Relaxed structures from a DFT study of one HF molecule on free-standing monolayer 1H-MoS2 with a hole of one ring (three Mo and three S columns)

They can include metastable forms, forms that only their symmetry keeps from distorting, and reference structures, such as a clean host or a free molecule. Many lattices were held, and may come from another functional. Learned potentials proposed many of the starting structures, and made any amorphous part.

A sheet (1 F, 1 H, 24 Mo and 48 S atoms, net moment 2 μB), relaxed in r2SCAN+rVV10:
74
Lattice="14.2902 8.2505 0 -14.2902 8.2505 0 0 0 17" pbc="T T F"
S -3.148 3.679 6.826
S 7.959 6.382 6.847
S 6.347 9.132 6.835
S 9.548 9.101 6.79
S 7.938 11.897 6.849
S 3.127 3.584 6.893
S 1.574 6.333 6.896
S -7.991 6.411 6.87
S -4.78 6.415 6.867
S -1.589 6.378 6.896
S 4.754 6.375 6.861
S -3.182 9.145 6.87
S -0.009 9.127 6.88
S 3.161 9.126 6.862
S -9.672 9.159 6.914
S -6.386 9.151 6.86
S -7.946 11.88 6.864
S -4.733 11.903 6.864
S -1.545 11.924 6.858
S 1.553 11.911 6.857
S 4.733 11.897 6.863
S -3.048 14.698 6.871
S 3.034 14.686 6.924
S -0.049 3.37 7.172
Mo 4.76 4.545 8.424
Mo -4.759 4.571 8.408
Mo -9.631 7.274 8.437
Mo -6.38 7.322 8.423
Mo -3.19 7.316 8.44
Mo -0.004 7.294 8.445
Mo 3.169 7.296 8.431
Mo 6.359 7.306 8.402
Mo 9.613 7.283 8.382
Mo 4.764 10.047 8.406
Mo 7.951 10.033 8.383
Mo -7.974 10.053 8.423
Mo -4.778 10.062 8.419
Mo -1.597 10.074 8.426
Mo 1.585 10.061 8.423
Mo 10.997 10.133 8.355
Mo -6.341 12.81 8.406
Mo 0.007 12.78 8.419
Mo 3.116 12.83 8.424
Mo 6.337 12.809 8.408
Mo -3.109 12.863 8.408
Mo 3.072 1.829 8.471
Mo 1.587 4.52 8.487
Mo -1.59 4.558 8.46
F 1.426 0.95 8.816
H 0.009 2.403 9.811
S 7.977 6.398 9.945
S 7.939 11.876 9.95
S -3.032 14.724 9.901
S -3.167 3.627 9.988
S 3.181 3.61 10.009
S -7.976 6.39 9.973
S -4.792 6.394 9.984
S -1.602 6.407 10.009
S 1.596 6.391 10.011
S 4.781 6.386 9.974
S -9.638 9.149 9.971
S -0.006 9.148 9.984
S 3.18 9.143 9.976
S 6.369 9.137 9.958
S 9.577 9.119 9.951
S -6.382 9.153 9.983
S -3.191 9.162 9.985
S -7.927 11.892 9.97
S -4.734 11.916 9.957
S -1.554 11.939 9.979
S 1.551 11.912 9.985
S 4.747 11.886 9.96
S 3.066 14.655 9.961
S -0.009 3.688 10.21

A sheet (1 F, 1 H, 24 Mo and 48 S atoms), relaxed in r2SCAN+rVV10:
74
Lattice="14.2902 8.2505 0 -14.2902 8.2505 0 0 0 17" pbc="T T F"
S -6.36 3.675 6.846
S 4.768 6.404 6.846
S 7.993 6.438 6.841
S 3.171 9.148 6.848
S -6.368 9.18 6.843
S 6.367 9.168 6.831
S 9.61 9.194 6.838
S -7.926 11.919 6.846
S -4.709 11.948 6.85
S 1.562 11.933 6.842
S 4.735 11.924 6.849
S -1.526 11.966 6.847
S -3.167 3.645 6.853
S 3.135 3.598 6.871
S -7.991 6.438 6.854
S -4.775 6.427 6.854
S -1.592 6.361 6.878
S 1.576 6.351 6.874
S 11.298 6.523 6.88
S -0.004 9.143 6.863
S -9.65 9.182 6.884
S -3.169 9.167 6.851
S 3.019 14.718 6.915
S -0.032 3.364 7.119
Mo 3.085 1.831 8.442
Mo -3.169 1.868 8.401
Mo 1.571 4.529 8.449
Mo -4.772 4.591 8.407
Mo 4.768 4.572 8.401
Mo 7.972 4.601 8.391
Mo -9.629 7.306 8.419
Mo -6.375 7.346 8.405
Mo -3.178 7.332 8.42
Mo -0.005 7.299 8.423
Mo 3.175 7.314 8.413
Mo 6.374 7.338 8.393
Mo 9.639 7.354 8.386
Mo -7.96 10.085 8.4
Mo -4.757 10.096 8.401
Mo -1.588 10.1 8.407
Mo 1.59 10.079 8.406
Mo 4.771 10.075 8.396
Mo 7.957 10.075 8.393
Mo 0.032 12.825 8.403
Mo 6.329 12.842 8.4
Mo -3.091 12.921 8.394
Mo 3.122 12.853 8.41
Mo -1.618 4.531 8.451
F 1.445 0.959 8.844
H 0.064 2.368 9.745
S 7.998 6.441 9.937
S 11.296 6.531 9.903
S -9.622 9.175 9.947
S 9.599 9.18 9.941
S -7.914 11.924 9.947
S -4.712 11.957 9.94
S 3.063 14.682 9.947
S -3.205 3.631 9.977
S 3.173 3.621 9.972
S -7.979 6.427 9.96
S -4.788 6.425 9.967
S -1.602 6.399 9.989
S 1.593 6.394 9.984
S 4.787 6.407 9.957
S -6.367 9.186 9.96
S -3.176 9.184 9.966
S -0.004 9.16 9.961
S 3.182 9.16 9.961
S 6.371 9.165 9.954
S 1.56 11.933 9.968
S 4.744 11.914 9.953
S 7.921 11.916 9.951
S -1.534 11.976 9.954
S -0.017 3.646 10.168
